First-principles data

compound  symmetry  system  method  remark  result
Janus SnSSe  P3m1  -  GW (G₀W₀@LDA)  -  calculated minimum direct band gap 1.655 eV
CdBaSb2  I4/mmm, no. 139  -3% (001) biaxial strain  r2SCAN  -  volume per atom 31 Å3/atom
InBi2SbS6  -  freestanding sheet  r2SCAN  -  mean nearest-neighbour (NN) spacing 2.663 Å; height difference Δz between the highest and lowest atoms 6.464 Å; lattice parameter along the a axis 3.927 Å; unit-cell edge length b 6.861 Å; average distance from the S site to its first coordination shell 2.796 Å
CrZr2HfF12  R-3m, no. 166  -  PBE  -  net magnetization 0.3 μ_B/atom
ScLuAl2O6  P21/c  -  SevenNet-l3i5 (machine-learned potential)  -  G_VRH 66.05 GPa; VRH Young's modulus 172.1 GPa; VRH Poisson's ratio 0.302; longitudinal sound speed in the polycrystalline material 6.541 km s⁻¹; S-wave velocity of the polycrystalline material 3.481 km s⁻¹; θD from the mean sound velocity 516.5 K
YGaAlN3  Imm2  +2.4% biaxial strain in the (001) plane  PET-OMat-S (machine-learned potential)  -  volume per atom 12 Å3/atom
GaPtCu6  P4/mmm, no. 123  -  PET-OMat-S (machine-learned potential)  -  lowest zone-center optical phonon frequency (negative if imaginary) 96.69 cm^-1
ordered Ba0.5Sr0.5Ga5  P6/mmm, no. 191  -  PBEsol  -  electronic DOS in a window of about ±0.4 eV centered on the Fermi energy 0.378 states/eV per atom
ordered Sn0.1Si0.9  Cm, no. 8  -  PBE  -  lattice parameter along the a axis 13.08 Å; unit-cell edge length b 3.945 Å; cell length c 9.676 Å; calculated density 2.834 g cm⁻³; mean nearest-neighbour (NN) spacing 2.388 Å; interaxial angle β in the conventional cell 119.3 degrees
Al3Ga3As5Sb  Cm, no. 8  +2% (001) biaxial strain  RPBE  -  directional harmonic mean hole mass ⟨1/mh*⟩⁻¹ 0.141 m0
Ag4GeSiSb4  Amm2, no. 38  -  PBEsol  doubtful  lattice parameter along the a axis 12.75 Å
Co2AgNi  P4/mmm, no. 123  -  LDA  doubtful  average Fermi velocity 2.344 10⁵ m/s
GeHf5N8  Pm, no. 6  -  PBE  without LO-TO splitting  highest phonon wavenumber at q = 0 (without LO–TO splitting) 852 cm^-1
rutile-type molybdenum(IV) oxide  -  lattice parameters set to PtO2 values  PBE  -  net magnetization 0.6 μ_B/atom
nickel monotelluride (NiTe)  P63/mmc, no. 194  lattice parameters set to PdTe values  MACE-MPA-0 (machine-learned potential)  -  lowest zone-center optical phonon frequency (negative if imaginary) 73.99 cm^-1
scandium orthoaluminate (ScAlO3)  Cm, no. 8  -  LDA  -  calculated minimum direct band gap 4.162 eV
ZnMg2O3  I4/mmm, no. 139  +1.6% (001) biaxial strain  SevenNet-0 (machine-learned potential)  -  volume per atom 10 Å3/atom
IrPtAl2  P4/mmm  -  WC  -  formation energy per atom -0.9 eV/atom
Mo4As3P  C2  -1% biaxial strain in the (100) plane  LDA  -  first-shell Mo bond distance (max.) 2.544 Å; perpendicular strain ε⊥ along the (100) normal 0.583 %
Si3Ge2Sn  P3m1, no. 156  -  PBEsol  -  elastic stiffness constant C44 42.17 GPa; VRH Poisson's ratio 0.229; empirical-model Hv 7.225 GPa; longitudinal sound speed in the polycrystalline material 5.707 km s⁻¹; S-wave velocity of the polycrystalline material 3.385 km s⁻¹; θD from the mean sound velocity 392.0 K
Cd5MgO6  P31m, no. 157  -  HSE06@PBE  -  calculated Eg 1.5 eV
SnFeGe  Ima2  spins ferromagnetic  LDA  -  formation energy per atom 0.0 eV/atom
rock-salt hafnium(III) nitride  Fm-3m, no. 225  at 8 GPa  PBEsol  without LO-TO splitting  highest phonon wavenumber at q = 0 (without LO–TO splitting) 536 cm^-1
C40 CrSi2  P6222  -  PET-OMAD-S (machine-learned potential)  -  lowest zone-center optical phonon frequency (negative if imaginary) 192.5 cm^-1